| Crystal | Space group | System | Theory | Remark | Average electron effective mass [mₑ] | experiment |
|---|---|---|---|---|---|---|
| Cs2PdI6 | I4/mmm | +0.5% biaxial strain parallel to (001) | r2SCAN meta-GGA | - | 0.15 | - |
| ScBiTa2O4S4 | - | nanosheet | GGA-PBEsol | doubtful | 0.88 | - |
| TiSi4C5 | R3m | -1% biaxial strain parallel to (0001) | GGA-PBE | - | 0.99 | - |
| Hf2N2S | P6_3/mmc | - | GGA-PBEsol | - | 0.44 | - |
| Sn5S3Se7 | Cm | +2.4% biaxial strain in the (010) plane, other dimensions held | PBE+D3(BJ) | - | 0.35 | - |
| CdZn3Se2Te2 | P-4m2 | - | PBEsol+D3 | - | 0.06 | - |
| α-quartz SiO2 | P3221 | +2.4% biaxial strain in the (0001) plane | GGA-PBE | - | 2.41 | SiO2 (amorphous): electron mass 0.5 m_e (film, tunnelling effective mass, thermally grown thin oxide, Fowler-Nordheim tunnelling) |
| lutetium orthotantalate | P-4m2 | - | RPBE | doubtful | 0.73 | - |
| pyrite-type stannic oxide | - | pressure: 6 GPa | GGA-PBE | - | 0.14 | SnO2 (P42/mnm) at ambient pressure: electron mass 0.3 m_e (density-of-states) |
| SrAl2HfO6 | I-42m | - | r2SCAN meta-GGA | - | 1.12 | - |
| CdMgSTe | R3m | - | GGA-PBE | - | 0.14 | - |
| W2Mo2S5Se3 | - | sheet, +2.4% uniaxial strain in its plane, at right angles to a shortest lattice vector | GGA-PBEsol | - | 0.40 | - |